Simulation summary

Within r2SCAN, filled skutterudite PrFe4As12 is found to have a nearest neighbours (Fe–As) of 2.35 Å and a nearest neighbours (Pr–As) of 3.13 Å. Al1 Cu4 Si3 Y2 [P-4m2] was studied in r2SCAN, where its nearest neighbours (Cu–Si) equals 2.32 Å, its nearest neighbours (Cu–Al) equals 2.43 Å and its nearest neighbours (Y–Si) equals 3.00 Å. Am1 Br1 O5 Te2 [I4/mmm] was studied in r2SCAN+rVV10, where its nearest neighbours (Te–O) equals 1.91 Å, its nearest neighbours (Am–O) equals 2.57 Å and its nearest neighbours (Te–Br) equals 3.33 Å. Within r2SCAN, C2 Cr3 Fe3 Ta6 [Imm2] is found to have a nearest neighbours (Ta–C) of 2.16 Å, a nearest neighbours (Cr–Cr) of 2.42 Å and a nearest neighbours (Cr–Fe) of 2.43 Å. Cu1 Ir5 Ti6 [Immm] was studied in r2SCAN, where its nearest neighbours (Ti–Ir) equals 2.65 Å and its nearest neighbours (Ti–Cu) equals 2.67 Å. F3 Pt1 [R-3] was studied in r2SCAN, where its nearest neighbours (Pt–F) equals 1.96 Å. BaPt(AsO4)2 [C2/m] was studied in r2SCAN, where its nearest neighbours (As–O) equals 1.66 Å, its nearest neighbours (Pt–O) equals 1.99 Å and its nearest neighbours (Ba–O) equals 2.76 Å. Y6InSe3 [P21/m] was studied in r2SCAN+rVV10, where its nearest neighbours (Y–Se) equals 2.78 Å and its nearest neighbours (Y–In) equals 3.14 Å. Hf1 Ni4 Zn1 [F-43m] was studied in r2SCAN, where its nearest neighbours (Ni–Ni) equals 2.35 Å, its nearest neighbours (Hf–Ni) equals 2.77 Å and its nearest neighbours (Ni–Zn) equals 2.77 Å. Na2Pb3PuS6 [C2/m] was studied in r2SCAN+rVV10, where its nearest neighbours (Pu–S) equals 2.69 Å, its nearest neighbours (Na–S) equals 2.86 Å and its nearest neighbours (Pb–S) equals 2.87 Å. Cu1 Ti1 Zn11 [C2/m] was studied in r2SCAN, where its nearest neighbours (Cu–Zn) equals 2.48 Å, its nearest neighbours (Zn–Zn) equals 2.50 Å and its nearest neighbours (Ti–Zn) equals 2.97 Å. Ag2Sb3S6 [C2/m] was studied in r2SCAN, where its nearest neighbours (Ag–S) equals 2.66 Å and its nearest neighbours (Sb–S) equals 2.66 Å. Sc2Ti4Si3N3 [C2/c] was studied in r2SCAN, where its nearest neighbours (Ti–N) equals 2.07 Å, its nearest neighbours (Sc–N) equals 2.22 Å and its nearest neighbours (Ti–Si) equals 2.64 Å. Within r2SCAN+U+rVV10, Rb3Hg2MnCl9 [P-3m1] is found to have a nearest neighbours (Mn–Cl) of 2.50 Å, a nearest neighbours (Hg–Cl) of 2.62 Å and a nearest neighbours (Rb–Cl) of 3.65 Å. In2 S3 [P21/m] was studied in r2SCAN, where its nearest neighbours (In–S) equals 2.41 Å. Within r2SCAN, Ga2 Nb1 Pt9 [P4/mmm] is found to have a nearest neighbours (Pt–Ga) of 2.71 Å, a nearest neighbours (Nb–Pt) of 2.76 Å and a nearest neighbours (Pt–Pt) of 2.76 Å. RbCr2Se4 [C2/m] was studied in r2SCAN+rVV10, where its nearest neighbours (Cr–Se) equals 2.51 Å and its nearest neighbours (Rb–Se) equals 3.39 Å. CsHgNiCl6 [C2] was studied in r2SCAN+U+rVV10, where its nearest neighbours (Ni–Cl) equals 2.34 Å, its nearest neighbours (Hg–Cl) equals 2.51 Å and its nearest neighbours (Cs–Cl) equals 3.42 Å. Fe6RhIr5 [Cmmm] was studied in r2SCAN, where its nearest neighbours (Fe–Ir) equals 2.58 Å and its nearest neighbours (Fe–Rh) equals 2.59 Å. Fe1 Ga2 La1 [Cmcm] was studied in r2SCAN, where its nearest neighbours (Fe–Ga) equals 2.53 Å and its nearest neighbours (La–Fe) equals 3.16 Å. Within r2SCAN+rVV10, C12H6O4·2H2O [P-1] is found to have a nearest neighbours (H–O) of 0.97 Å, a nearest neighbours (C–H) of 1.08 Å, a nearest neighbours (C–C) of 1.21 Å and a nearest neighbours (C–O) of 1.24 Å. Within r2SCAN, Rh12 Si1 Y4 [Im-3m] is found to have a nearest neighbours (Rh–Si) of 2.30 Å, a nearest neighbours (Rh–Rh) of 2.73 Å and a nearest neighbours (Y–Rh) of 2.90 Å. Within r2SCAN, CaHfV2O8 [I-4m2] is found to have a nearest neighbours (V–O) of 1.70 Å, a nearest neighbours (Hf–O) of 2.17 Å and a nearest neighbours (Ca–O) of 2.28 Å. Within r2SCAN, Ac2 Li1 O6 Pd1 [P21/c] is found to have a nearest neighbours (Pd–O) of 1.97 Å, a nearest neighbours (Li–O) of 2.04 Å and a nearest neighbours (Ac–O) of 2.56 Å.